Computed values

With r²SCAN, we obtain for carbon on oxygen's site in a stack of monoclinic HfO2(010) sandwiched between Mo(110) electrodes (in m-HfO2, 9.8 Å from the outermost atomic plane of the electrode at interface 1, coordinated by 3 Hf, 9.4×10¹³ cm⁻²) (remark: one site in one model; a lone defect's would differ; not checked against measurements) a defect formation energy (DFE) at the electrode's E_F, w.r.t. C(graphite) and molecular O2 of 7.93 eV. With HSE06, we obtain for C_N in an amorphous HfO2/amorphous SiO2 stack between TiN(001) electrodes with 1.7 excess O per nm² (in the electrode's outer plane at interface 1 (with the amorphous HfO2), at a site bonded to 5 Ti, 8.6×10¹³ per cm²) (remark: one site in one model; not checked against measurements) a defect formation energy (DFE) at the electrode's E_F, w.r.t. C(graphite) and molecular N2 of 2.00 eV. Calculations on F interstitial in a monoclinic HfO2(010) stack sandwiched between TiN(001) electrodes, with 3.7 more O atoms per nm² (2.3 Å into the electrode, measured from interface 1, 9.4×10¹³/cm²) with GGA-PBEsol (remark: one site in one model; the defect moves or rebonds away from this site; not checked against measurements) yield a ΔE_f at the gate-electrode Fermi level, F2 molecules as reference of 0.98 eV.